Simulation summary

| Compound | Symmetry | System | Theory | Remark | Result |
|---|---|---|---|---|---|
| La$_{2}$OCl | R$\bar{3}$m, #166 | - | DFT-r2SCAN | - | average volume per atom 21.1 Å3/atom |
| ordered SnS$_{1.5}$Te$_{0.5}$ | P$\bar{3}$m1, #164 | (0001) biaxial strain, ε = +1% | SevenNet-0+D3(BJ) (machine-learned potential) | - | lowest zone-center optical phonon frequency (negative if imaginary) 47.89 cm^-1 |
| KLi$_{2}$F$_{3}$ | Immm, #71 | - | DFT-PBEsol | doubtful | directionally averaged hole effective mass (harmonic mean) 2.305 m_e |
| Ta$_{5}$Mo | P$\bar{1}$, #2 | - | HISS | - | computed band-gap energy 0.00 eV |
| Ca2LaNbO6 | R3 | -1% biaxial strain in the (0001) plane | DFT-PBEsol | - | lowest zone-center optical phonon frequency (negative if imaginary) 133.5 cm^-1; mean high-frequency relative permittivity 4.539; orientationally averaged refractive index in the long-wavelength limit 2.130; n$_{e}$ − n$_{o}$ -0.039 |
| Pd3In | Pm-3m | -0.8% uniaxial strain along [110] | DFT-HSE06 | - | average volume per atom 16.0 Å3/atom |
| YTlSe$_{2}$ | P6$_{3}$/mmc, #194 | (0001) biaxial strain, ε = +1% | DFT-PBEsol | - | average volume per atom 28.1 Å3/atom |
| SrNa$_{2}$SiTe$_{4}$ | I222, #23 | lattice fixed to that of SrAg$_{2}$SiTe$_{4}$ | DFT-PBEsol | - | lowest zone-center optical phonon frequency (negative if imaginary) -36.94 cm^-1 |